{"compound": "HfIr2Au", "space_group": "P4/mmm", "method": "DFT-r2SCAN", "distance between the nearest hafnium and iridium atoms [Å]": 2.80, "distance between the nearest iridium and gold atoms [Å]": 2.80}